DFT results

gaseous Sn(hmds)2 (name: bis(bis(trimethylsilyl)amido)tin) was studied in binary-encounter-Bethe (BEB) theory on Hartree-Fock orbitals with an ωB97M-V threshold (remark: not checked against measurements), where its total ionization cross section at an incident electron energy of 50 eV equals 51.3 Å², its total ionization cross section at an incident electron energy of 70 eV equals 53.8 Å², its total ionization cross section at an incident electron energy of 100 eV equals 51.9 Å², its total ionization cross section at an incident electron energy of 200 eV equals 40.4 Å², its total ionization cross section at an incident electron energy of 500 eV equals 23.3 Å² and its total ionization cross section at an incident electron energy of 1000 eV equals 14.0 Å². Within binary-encounter-Bethe (BEB) theory on Hartree-Fock orbitals with an ωB97M-V threshold, gaseous Rh(thd) (name: (2,2,6,6-tetramethyl-3,5-heptanedionato)rhodium) (remark: not checked against measurements; Hartree-Fock's electronic state may differ from DFT's; a ground state's spin is unsure; spin-contaminated) is found to have a total ionization cross section at an incident electron energy of 50 eV of 33.1 Å², a total ionization cross section at an incident electron energy of 70 eV of 35.6 Å², a total ionization cross section at an incident electron energy of 100 eV of 35.1 Å², a total ionization cross section at an incident electron energy of 200 eV of 28.5 Å², a total ionization cross section at an incident electron energy of 500 eV of 17.0 Å² and a total ionization cross section at an incident electron energy of 1000 eV of 10.4 Å². Within binary-encounter-Bethe (BEB) theory on Hartree-Fock orbitals with an ωB97M-V threshold, gaseous Ru(NH2)2 (name: diamidoruthenium) (remark: not checked against measurements; Hartree-Fock's electronic state may differ from DFT's; a ground state's spin is unsure) is found to have a total ionization cross section at an incident electron energy of 50 eV of 10.5 Å², a total ionization cross section at an incident electron energy of 70 eV of 11.0 Å², a total ionization cross section at an incident electron energy of 100 eV of 10.9 Å², a total ionization cross section at an incident electron energy of 200 eV of 8.83 Å², a total ionization cross section at an incident electron energy of 500 eV of 5.31 Å² and a total ionization cross section at an incident electron energy of 1000 eV of 3.25 Å². gaseous RhCp(CO)(NMe3) (name: carbonyl(cyclopentadienyl)(trimethylamine)rhodium) was studied in binary-encounter-Bethe (BEB) theory on Hartree-Fock orbitals with an ωB97M-V threshold (remark: not checked against measurements; Hartree-Fock's electronic state may differ from DFT's), where its total ionization cross section at an incident electron energy of 50 eV equals 27.7 Å², its total ionization cross section at an incident electron energy of 70 eV equals 29.7 Å², its total ionization cross section at an incident electron energy of 100 eV equals 29.3 Å², its total ionization cross section at an incident electron energy of 200 eV equals 23.7 Å², its total ionization cross section at an incident electron energy of 500 eV equals 14.2 Å² and its total ionization cross section at an incident electron energy of 1000 eV equals 8.64 Å². gaseous HfCpCl2 (name: dichloro(cyclopentadienyl)hafnium) was studied in binary-encounter-Bethe (BEB) theory on Hartree-Fock orbitals with an ωB97M-V threshold (remark: not checked against measurements; Hartree-Fock's electronic state may differ from DFT's), where its total ionization cross section at an incident electron energy of 50 eV equals 19.6 Å², its total ionization cross section at an incident electron energy of 70 eV equals 20.6 Å², its total ionization cross section at an incident electron energy of 100 eV equals 19.9 Å², its total ionization cross section at an incident electron energy of 200 eV equals 15.6 Å², its total ionization cross section at an incident electron energy of 500 eV equals 9.06 Å² and its total ionization cross section at an incident electron energy of 1000 eV equals 5.47 Å². Within binary-encounter-Bethe (BEB) theory on Hartree-Fock orbitals with an ωB97M-V threshold, gaseous GeH2(iPr) (name: dihydrido(isopropyl)germanium) (remark: not checked against measurements) is found to have a total ionization cross section at an incident electron energy of 50 eV of 12.1 Å², a total ionization cross section at an incident electron energy of 70 eV of 12.5 Å², a total ionization cross section at an incident electron energy of 100 eV of 11.9 Å², a total ionization cross section at an incident electron energy of 200 eV of 9.13 Å², a total ionization cross section at an incident electron energy of 500 eV of 5.21 Å² and a total ionization cross section at an incident electron energy of 1000 eV of 3.12 Å². Within binary-encounter-Bethe (BEB) theory on Hartree-Fock orbitals with an ωB97M-V threshold, gaseous GaMeI (name: iodo(methyl)gallium) (remark: not checked against measurements) is found to have a total ionization cross section at an incident electron energy of 50 eV of 11.5 Å², a total ionization cross section at an incident electron energy of 70 eV of 11.5 Å², a total ionization cross section at an incident electron energy of 100 eV of 10.7 Å², a total ionization cross section at an incident electron energy of 200 eV of 8.15 Å², a total ionization cross section at an incident electron energy of 500 eV of 4.75 Å² and a total ionization cross section at an incident electron energy of 1000 eV of 2.92 Å². gaseous SnHEt2 (name: diethylhydridotin) was studied in binary-encounter-Bethe (BEB) theory on Hartree-Fock orbitals with an ωB97M-V threshold (remark: not checked against measurements), where its total ionization cross section at an incident electron energy of 50 eV equals 15.4 Å², its total ionization cross section at an incident electron energy of 70 eV equals 15.9 Å², its total ionization cross section at an incident electron energy of 100 eV equals 15.1 Å², its total ionization cross section at an incident electron energy of 200 eV equals 11.5 Å², its total ionization cross section at an incident electron energy of 500 eV equals 6.58 Å² and its total ionization cross section at an incident electron energy of 1000 eV equals 3.94 Å². Within binary-encounter-Bethe (BEB) theory on Hartree-Fock orbitals with an ωB97M-V threshold, gaseous ScS (name: scandium monosulfide) (remark: not checked against measurements; Hartree-Fock's electronic state may differ from DFT's) is found to have a total ionization cross section at an incident electron energy of 50 eV of 9.93 Å², a total ionization cross section at an incident electron energy of 70 eV of 9.56 Å², a total ionization cross section at an incident electron energy of 100 eV of 8.67 Å², a total ionization cross section at an incident electron energy of 200 eV of 6.30 Å², a total ionization cross section at an incident electron energy of 500 eV of 3.49 Å² and a total ionization cross section at an incident electron energy of 1000 eV of 2.07 Å². Within binary-encounter-Bethe (BEB) theory on Hartree-Fock orbitals with an ωB97M-V threshold, gaseous SiMe3(NEt2) (name: (diethylamino)trimethylsilane) (remark: not checked against measurements) is found to have a total ionization cross section at an incident electron energy of 50 eV of 23.3 Å², a total ionization cross section at an incident electron energy of 70 eV of 24.7 Å², a total ionization cross section at an incident electron energy of 100 eV of 24.0 Å², a total ionization cross section at an incident electron energy of 200 eV of 19.0 Å², a total ionization cross section at an incident electron energy of 500 eV of 11.0 Å² and a total ionization cross section at an incident electron energy of 1000 eV of 6.66 Å². gaseous RhCp(CO)(py) (name: carbonyl(cyclopentadienyl)(pyridine)rhodium) was studied in binary-encounter-Bethe (BEB) theory on Hartree-Fock orbitals with an ωB97M-V threshold (remark: not checked against measurements; Hartree-Fock's electronic state may differ from DFT's), where its total ionization cross section at an incident electron energy of 50 eV equals 29.3 Å², its total ionization cross section at an incident electron energy of 70 eV equals 31.3 Å², its total ionization cross section at an incident electron energy of 100 eV equals 30.8 Å², its total ionization cross section at an incident electron energy of 200 eV equals 25.0 Å², its total ionization cross section at an incident electron energy of 500 eV equals 14.9 Å² and its total ionization cross section at an incident electron energy of 1000 eV equals 9.11 Å². Within binary-encounter-Bethe (BEB) theory on Hartree-Fock orbitals with an ωB97M-V threshold, gaseous Ir(EtCp)(C2H4) (name: (ethylcyclopentadienyl)(ethylene)iridium) (remark: not checked against measurements; Hartree-Fock's electronic state may differ from DFT's) is found to have a total ionization cross section at an incident electron energy of 50 eV of 26.2 Å², a total ionization cross section at an incident electron energy of 70 eV of 27.6 Å², a total ionization cross section at an incident electron energy of 100 eV of 26.8 Å², a total ionization cross section at an incident electron energy of 200 eV of 21.3 Å², a total ionization cross section at an incident electron energy of 500 eV of 12.5 Å² and a total ionization cross section at an incident electron energy of 1000 eV of 7.57 Å². Within binary-encounter-Bethe (BEB) theory on Hartree-Fock orbitals with an ωB97M-V threshold, gaseous MoMe3 (name: trimethylmolybdenum) (remark: not checked against measurements; Hartree-Fock's electronic state may differ from DFT's) is found to have a total ionization cross section at an incident electron energy of 50 eV of 14.1 Å², a total ionization cross section at an incident electron energy of 70 eV of 14.8 Å², a total ionization cross section at an incident electron energy of 100 eV of 14.2 Å², a total ionization cross section at an incident electron energy of 200 eV of 11.2 Å², a total ionization cross section at an incident electron energy of 500 eV of 6.51 Å² and a total ionization cross section at an incident electron energy of 1000 eV of 3.93 Å². Within binary-encounter-Bethe (BEB) theory on Hartree-Fock orbitals with an ωB97M-V threshold, gaseous Fe(CO)4(OH2) (name: aquatetracarbonyliron) (remark: not checked against measurements; its ionization threshold is unsure; Hartree-Fock's electronic state may differ from DFT's) is found to have a total ionization cross section at an incident electron energy of 50 eV of 12.8 Å², a total ionization cross section at an incident electron energy of 70 eV of 14.7 Å², a total ionization cross section at an incident electron energy of 100 eV of 15.5 Å², a total ionization cross section at an incident electron energy of 200 eV of 13.8 Å², a total ionization cross section at an incident electron energy of 500 eV of 8.96 Å² and a total ionization cross section at an incident electron energy of 1000 eV of 5.67 Å². gaseous Ir(MeCp)(CO) (name: carbonyl(methylcyclopentadienyl)iridium) was studied in binary-encounter-Bethe (BEB) theory on Hartree-Fock orbitals with an ωB97M-V threshold (remark: not checked against measurements; Hartree-Fock's electronic state may differ from DFT's; a ground state's spin is unsure), where its total ionization cross section at an incident electron energy of 50 eV equals 19.9 Å², its total ionization cross section at an incident electron energy of 70 eV equals 21.2 Å², its total ionization cross section at an incident electron energy of 100 eV equals 20.9 Å², its total ionization cross section at an incident electron energy of 200 eV equals 16.9 Å², its total ionization cross section at an incident electron energy of 500 eV equals 10.1 Å² and its total ionization cross section at an incident electron energy of 1000 eV equals 6.14 Å². gaseous MnI (name: manganese monoiodide) was studied in binary-encounter-Bethe (BEB) theory on Hartree-Fock orbitals with an ωB97M-V threshold (remark: not checked against measurements; Hartree-Fock's electronic state may differ from DFT's), where its total ionization cross section at an incident electron energy of 50 eV equals 9.66 Å², its total ionization cross section at an incident electron energy of 70 eV equals 9.37 Å², its total ionization cross section at an incident electron energy of 100 eV equals 8.56 Å², its total ionization cross section at an incident electron energy of 200 eV equals 6.38 Å², its total ionization cross section at an incident electron energy of 500 eV equals 3.67 Å² and its total ionization cross section at an incident electron energy of 1000 eV equals 2.23 Å².